According to GLLB-SC, ZrGeTe4 (Cmc21) has an electron effective mass m* of 0.30 m_e.
According to rev-vdW-DF2, ZnTlY3As3P (R3m) has an electron effective mass m* of 0.70 m_e.
At the DFT-LDA level, a sheet of 1T-SnSe2 (P-3m1) (2 layers) shows an electron effective mass m* of 0.30 m_e.
According to rev-vdW-DF2, Ga2AsBr (Pmn21) (remark: doubtful) has an electron effective mass m* of 0.23 m_e.
At the rev-vdW-DF2 level, a sheet of α-MoO3 (Pnma) (1 layer) shows an electron effective mass m* of 0.60 m_e.
At the PW91 level, YGaScInN4 (Pmm2) (remark: doubtful) shows an electron effective mass m* of 0.61 m_e.
According to GGA-PBEsol, B2GaAl2P5 (R3m) has an electron effective mass m* of 0.37 m_e.
According to GGA-PBEsol, Y2ScLuO6 (Cm) has an electron effective mass m* of 1.50 m_e.
According to GGA-PBE, Al4GaP3As2 (Imm2) (remark: doubtful) has an electron effective mass m* of 0.35 m_e.
At the GGA-PBE level, GaAl2In3P3As3 (P31m) shows an electron effective mass m* of 0.06 m_e.
According to GGA-PBE, Ti3ZrS2O6 (C2/m) (remark: doubtful: the gap is so narrow that the bands may be inverted) has an electron effective mass m* of 0.30 m_e.
At the r2SCAN+rVV10 level, WMo3Te5Se3 (Pm) (remark: doubtful) shows an electron effective mass m* of 0.58 m_e.
At the GGA-PBEsol level, SnGe5N8 (Pm) shows an electron effective mass m* of 0.22 m_e.
According to GGA-PBE, β-GaAlO3 has an electron effective mass m* of 0.31 m_e.
At the GFN1-xTB (tight binding) level, SnTiSi8C10 (Pm) (remark: doubtful) shows an electron effective mass m* of 4.70 m_e.
At the GGA-PBEsol level, Mg2Zn3CdSSe5 (P3m1) shows an electron effective mass m* of 0.13 m_e.